Calculated properties

r2SCAN+D3(BJ) run on BiGaSe2Te (space group P3m1, #156) finished: formation enthalpy = -0.3 eV per atom